First-principles data

CaTeSe2 (P4/mmm) / HSE06 / calculated band gap: 0.00 eV
Ti6MoCo5 (Immm) / r2SCAN / resistivity times mean free path along worst axis: 17.3 ×10⁻¹⁶ Ω m² / spin polarisation of current: 25 %
NaZnCrF6 (P-31c) / r²SCAN+U / magnetic moment: 0.33 μB/atom
Be3Mn4Si3O12S (P-43n) / r²SCAN+U shifted to the HSE06 gap / onset of direct absorption at 10 per μm: 5.81 eV / direct absorption at 589 nm: 0.00 per μm / efficiency of an ideal solar cell 0.5 μm thick by direct absorption: 0.0 %